F4 Fr2 Mg1 in I4/mmm, (100) slab, 10.5 Å thick film / PBEsol / calculated energy band gap: 4.32 eV